Crystal, Symmetry, Functional, Remark, E_form [eV per atom]
tetragonal CuTl2PSe2, "I-4m2, tetragonal", r²SCAN+D3(BJ)-ATM, -, -0.1
tetragonal Mg2GeSn, "I4/mmm, tetragonal", r2SCAN meta-GGA, -, 0.0
trigonal AuGeSb, "P3m1, trigonal", RPA@r²SCAN, doubtful: it includes the strain energy of another functional's geometry, 0.1
trigonal Ga3Al2BP6, "P3m1, trigonal", DFT-LDA, -, -0.3
cubic LaPdSb, "F-43m, cubic", r2SCAN meta-GGA, -, -1.3
tetragonal HfAu2Cu, "P4/mmm, tetragonal", DFT (PBEsol), -, -0.3
monoclinic Rb2YSbTe4, "P2/m, monoclinic", DFT-LDA, doubtful: it includes the strain energy of another functional's geometry, -0.9
EuSrSb2As2, Pm, r2SCAN meta-GGA, -, -0.9